formula  space group  theory  incompressibility [GPa]
InGaAl4N6  Cm, #8  MACE-MPA-0 (machine-learned potential)  174
SiGe3N4O2  P1, #1  MACE-MPA-0 (machine-learned potential)  95
Sn2Si3CGe4  Cm, #8  PET-OMat-S (machine-learned potential)  67
NbMoN2  P-6m2, #187  PBEsol  355
CoCu3  C2/c, #15  MEAM (force field)  158
Cs3LaLu2S6  C2/m  PBEsol  45
W3AlC2  P63/mmc  PET-OMAD-S (machine-learned potential)  236
Co2TiSnO6  R3, #146  PET-OMat-S (machine-learned potential)  152
CdHgZnTe3  Imm2, #44  Stillinger-Weber (force field)  46
SrAgCoAs2  P4/nmm, #129  PBE  79
InGaAl3P2As3  Cm, #8  MACE-MPA-0 (machine-learned potential)  78
SnSi5Ge3C3  Pm, #6  PBEsol  103
VCoNiSi3  R3m, #160  PET-OMat-S (machine-learned potential)  148
Cu3TaTe3Se  R3m, #160  PBEsol  38
HgZn3S2Se2  Cm, #8  PBE  58
Ni2Cu3  Immm, #71  PET-OMat-S (machine-learned potential)  167